DFT results

With RPBE, we obtain for H at the Σ3(112)[1-10] symmetric tilt GB in fcc Ir (areal solute density 1.38 atoms/nm²) (remark: the same calculation in r2SCAN missed its lab check) a minimum segregation energy over all sites, relative to the most stable bulk Ir site (negative if bound) of -0.62 eV.